Ti4NbW3Cu4 intermetallic (No. 2) was studied in HSE (remark: doubtful: it includes the strain energy of another functional's geometry), where its enthalpy of formation equals -0.09 eV atom⁻¹.

Sr3As2 (strontium arsenide) (No. 167) was studied in optB86b-vdW (remark: doubtful: it includes the strain energy of another functional's geometry), where its enthalpy of formation equals -1.11 eV atom⁻¹. In the lab, Sr3As2 (phase not stated) shows a formation enthalpy of -147.3 kcal/mol (298 K).

Within MS-PBEl, MgCdY6Si4 (magnesium cadmium yttrium silicide) (No. 123) (remark: doubtful: it includes the strain energy of another functional's geometry) is found to have an enthalpy of formation of -0.37 eV atom⁻¹.

GeBiSe3 (No. 148) was studied in rev-vdW-DF2, where its enthalpy of formation equals -0.32 eV atom⁻¹.